Calculated properties

Task: estimate the r2SCAN result for pyrite-type palladium pernitride.
Answer: rms displacement along one axis at 0 K (Pd) 0.035 Å and rms displacement along one axis at 0 K (N) 0.057 Å

Task: estimate the r²SCAN+rVV10 result for TiAt2 [P-3m1, no. 164].
Answer: rms displacement along one axis at 0 K (Ti) 0.053 Å and rms displacement along one axis at 0 K (At) 0.039 Å

Task: estimate the r²SCAN+rVV10 result for GaAlTe2 [P-6m2].
Answer: rms displacement along one axis at 0 K (Ga) 0.047 Å, rms displacement along one axis at 0 K (Al) 0.057 Å and rms displacement along one axis at 0 K (Te) 0.043 Å

Task: estimate the r²SCAN+U result for MnFe2F6 [P42/mnm, no. 136].
Answer: rms displacement along one axis at 0 K (Mn) 0.045 Å, rms displacement along one axis at 0 K (Fe) 0.043 Å and rms displacement along one axis at 0 K (F) 0.066 Å

Task: estimate the r2SCAN result for MgRuIrO6 [P-31c, no. 163].
Answer: rms displacement along one axis at 0 K (Mg) 0.048 Å, rms displacement along one axis at 0 K (Ru) 0.029 Å, rms displacement along one axis at 0 K (Ir) 0.024 Å and rms displacement along one axis at 0 K (O) 0.052 Å

Task: estimate the r2SCAN result for half-Heusler ScNiSb.
Answer: rms displacement along one axis at 0 K (Sc) 0.043 Å, rms displacement along one axis at 0 K (Ni) 0.041 Å and rms displacement along one axis at 0 K (Sb) 0.033 Å

Task: estimate the r2SCAN result for Mg6Sn2Si [Immm, no. 71].
Answer: rms displacement along one axis at 0 K (Mg) 0.062 Å, rms displacement along one axis at 0 K (Sn) 0.039 Å and rms displacement along one axis at 0 K (Si) 0.054 Å

Task: estimate the r2SCAN result for Ba2ScAsO6 [Fm-3m, no. 225].
Answer: rms displacement along one axis at 0 K (Ba) 0.033 Å, rms displacement along one axis at 0 K (Sc) 0.041 Å, rms displacement along one axis at 0 K (As) 0.031 Å and rms displacement along one axis at 0 K (O) 0.055 Å

Task: estimate the r²SCAN+rVV10 result for Cr2Se3S [P3m1].
Answer: rms displacement along one axis at 0 K (Cr) 0.041 Å, rms displacement along one axis at 0 K (Se) 0.041 Å and rms displacement along one axis at 0 K (S) 0.049 Å

Q: What does r2SCAN give for B19 MoIr?
A: The rms displacement along one axis at 0 K (Mo) is 0.031 Å and the rms displacement along one axis at 0 K (Ir) is 0.026 Å.

Task: estimate the r2SCAN result for Mg2SnF6 [P-31m, no. 162].
Answer: rms displacement along one axis at 0 K (Mg) 0.053 Å, rms displacement along one axis at 0 K (Sn) 0.042 Å and rms displacement along one axis at 0 K (F) 0.069 Å

Q: What does r2SCAN give for BaCuP [P-6m2, no. 187]?
A: The rms displacement along one axis at 0 K (Ba) is 0.039 Å, the rms displacement along one axis at 0 K (Cu) is 0.048 Å and the rms displacement along one axis at 0 K (P) is 0.052 Å.

Q: What does r2SCAN give for rhodium silicide [P21/c, no. 14]?
A: The rms displacement along one axis at 0 K (Rh) is 0.032 Å and the rms displacement along one axis at 0 K (Si) is 0.047 Å.

Task: estimate the r²SCAN+rVV10 result for K5AuO2Te [P4/mmm, no. 123].
Answer: rms displacement along one axis at 0 K (K) 0.066 Å, rms displacement along one axis at 0 K (Au) 0.037 Å, rms displacement along one axis at 0 K (O) 0.065 Å and rms displacement along one axis at 0 K (Te) 0.046 Å

Q: What does r²SCAN+rVV10 give for AgAlTeSe [Cc, no. 9]?
A: The rms displacement along one axis at 0 K (Ag) is 0.054 Å, the rms displacement along one axis at 0 K (Al) is 0.054 Å, the rms displacement along one axis at 0 K (Te) is 0.042 Å and the rms displacement along one axis at 0 K (Se) is 0.046 Å.

Q: What does r²SCAN+rVV10 give for Sr(H2PO2)2 [C2/c]?
A: The rms displacement along one axis at 0 K (Sr) is 0.044 Å, the rms displacement along one axis at 0 K (H) is 0.137 Å, the rms displacement along one axis at 0 K (P) is 0.053 Å and the rms displacement along one axis at 0 K (O) is 0.068 Å.

Task: estimate the r²SCAN+U result for SrNiPuO6 [C2/c, no. 15].
Answer: rms displacement along one axis at 0 K (Sr) 0.042 Å, rms displacement along one axis at 0 K (Ni) 0.039 Å, rms displacement along one axis at 0 K (Pu) 0.027 Å and rms displacement along one axis at 0 K (O) 0.060 Å

Task: estimate the r2SCAN result for Ca3GaN3 [P63/m].
Answer: rms displacement along one axis at 0 K (Ca) 0.047 Å, rms displacement along one axis at 0 K (Ga) 0.038 Å and rms displacement along one axis at 0 K (N) 0.058 Å

Task: estimate the r²SCAN+rVV10 result for orthorhombic silicon diselenide.
Answer: rms displacement along one axis at 0 K (Si) 0.053 Å and rms displacement along one axis at 0 K (Se) 0.052 Å

Q: What does r²SCAN+rVV10 give for RhTe6Br3 [R-3c]?
A: The rms displacement along one axis at 0 K (Rh) is 0.035 Å, the rms displacement along one axis at 0 K (Te) is 0.040 Å and the rms displacement along one axis at 0 K (Br) is 0.060 Å.

Q: What does r2SCAN give for SrAgO2 [C2/m, no. 12]?
A: The rms displacement along one axis at 0 K (Ag) is 0.041 Å, the rms displacement along one axis at 0 K (Sr) is 0.041 Å and the rms displacement along one axis at 0 K (O) is 0.060 Å.

Q: What does r²SCAN+U give for SnVO(PO4) [P-1, no. 2]?
A: The rms displacement along one axis at 0 K (Sn) is 0.041 Å, the rms displacement along one axis at 0 K (V) is 0.038 Å, the rms displacement along one axis at 0 K (P) is 0.039 Å and the rms displacement along one axis at 0 K (O) is 0.058 Å.

Task: estimate the r2SCAN result for Mg2BN2Br [C2/c, no. 15].
Answer: rms displacement along one axis at 0 K (Mg) 0.058 Å, rms displacement along one axis at 0 K (B) 0.059 Å, rms displacement along one axis at 0 K (N) 0.057 Å and rms displacement along one axis at 0 K (Br) 0.050 Å

Q: What does r2SCAN give for Zr2Te [Pnma, no. 62]?
A: The rms displacement along one axis at 0 K (Zr) is 0.037 Å and the rms displacement along one axis at 0 K (Te) is 0.033 Å.

Q: What does r2SCAN give for Pr3Si2O8Cl [C2/c, no. 15]?
A: The rms displacement along one axis at 0 K (Pr) is 0.033 Å, the rms displacement along one axis at 0 K (Si) is 0.040 Å, the rms displacement along one axis at 0 K (O) is 0.057 Å and the rms displacement along one axis at 0 K (Cl) is 0.068 Å.

Task: estimate the r²SCAN+rVV10 result for Ba4SnSb4 [P42/nmc, no. 137].
Answer: rms displacement along one axis at 0 K (Ba) 0.044 Å, rms displacement along one axis at 0 K (Sn) 0.039 Å and rms displacement along one axis at 0 K (Sb) 0.044 Å

Task: estimate the r²SCAN+rVV10 result for Ba6Zn6ZrS14 [I4/mcm, no. 140].
Answer: rms displacement along one axis at 0 K (Ba) 0.042 Å, rms displacement along one axis at 0 K (Zn) 0.047 Å, rms displacement along one axis at 0 K (Zr) 0.039 Å and rms displacement along one axis at 0 K (S) 0.055 Å

Q: What does r²SCAN+rVV10 give for strontium arsenide [Pnma, no. 62]?
A: The rms displacement along one axis at 0 K (Sr) is 0.045 Å and the rms displacement along one axis at 0 K (As) is 0.046 Å.

Q: What does r2SCAN give for Mg2MnN2 [C2/m, no. 12]?
A: The rms displacement along one axis at 0 K (Mg) is 0.051 Å, the rms displacement along one axis at 0 K (Mn) is 0.042 Å and the rms displacement along one axis at 0 K (N) is 0.053 Å.

Q: What does r²SCAN+U give for SnVO4 [Cmmm, no. 65]?
A: The rms displacement along one axis at 0 K (Sn) is 0.030 Å, the rms displacement along one axis at 0 K (V) is 0.038 Å and the rms displacement along one axis at 0 K (O) is 0.053 Å.

Task: estimate the r2SCAN result for Sr2SmNbO6 [P21/c, no. 14].
Answer: rms displacement along one axis at 0 K (Sr) 0.042 Å, rms displacement along one axis at 0 K (Sm) 0.031 Å, rms displacement along one axis at 0 K (Nb) 0.032 Å and rms displacement along one axis at 0 K (O) 0.061 Å

Task: estimate the r²SCAN+rVV10 result for LiAuI4 [P21/c, no. 14].
Answer: rms displacement along one axis at 0 K (Li) 0.116 Å, rms displacement along one axis at 0 K (Au) 0.038 Å and rms displacement along one axis at 0 K (I) 0.047 Å